First-principles data

Task: estimate the r2SCAN meta-GGA result for InMo<sub>4</sub>S<sub>8</sub> in F-43m.
Answer: other spins edge below the valence band top 0.09 eV and other spins edge above the conduction band bottom 0.87 eV

Q: What does r2SCAN meta-GGA give for Ca<sub>2</sub>EuV<sub>2</sub>O<sub>8</sub> in R-3m?
A: The other spins edge below the valence band top is 3.68 eV and the other spins edge above the conduction band bottom is 0.20 eV.

Q: What does r2SCAN+rVV10 give for Fr<sub>2</sub>LiGdI<sub>6</sub> in Fm-3m?
A: The other spins edge below the valence band top is 0.01 eV and the other spins edge above the conduction band bottom is 0.70 eV.

Task: estimate the r2SCAN+U result for RbPbMoF<sub>6</sub> in Imma.
Answer: other spins edge below the valence band top 1.24 eV and other spins edge above the conduction band bottom 0.15 eV